DFT results

With PBE, we obtain for Ge3Si5Sn2 (R3m, No. 160) a heat of formation of 0.1 eV/atom.

With PBE, we obtain for In3NAsSb (P3m1) (at 1.5 GPa) an electronic density of states near the Fermi level (within about 0.4 eV) of 0.147 states/eV per atom.